ωB97M-V//r2SCAN+rVV10 gives the reaction [C4H9S]* + MoO2Cl2 → Cl* + [C4H9S]MoO2Cl at a full inhibitor layer of butanethiol (bound by BuSH + OH* → C4H9S* + H2O; 2.7 per nm²) on a-TiO2 with a surface OH coverage of 4.1 per nm² (1.46 nm² cell) (remark: not checked against measurements; one patch of a glass that a learned potential made) an overall reaction energy, separated reactants to separated products of 0.24 eV.

r2SCAN predicts that a hydroxyl's O at interstitial H (charge -1; with two electrons trapped on metals) in a-In–Ga–Zn–O with cation ratio In:Ga:Zn = 4:2:3 (remark: such values missed their lab check; a learned potential made the glass; most sites may ionize in a larger cell; some sites include a lasting rearrangement of the glass; most sites are probably less stable than at charge +1) has a site-averaged magnitude of C_Q for ¹⁷O (23 sites) of 5.30 MHz, a smallest absolute ¹⁷O quadrupole coupling constant C_Q among 23 sites of 2.46 MHz, a highest absolute value of C_Q(¹⁷O) across 23 sites of 7.10 MHz, a standard deviation (1σ) of the magnitude of the ¹⁷O quadrupolar coupling constant C_Q over 23 sites of 1.03 MHz, a mean magnitude of the ¹⁷O quadrupolar coupling constant C_Q over the 3 sites coordinated by 1 Ga and 1 Zn of 5.74 MHz and a size of the quadrupole coupling C_Q of ¹⁷O (mean over the 4 sites where it's bonded to 2 In) of 5.98 MHz.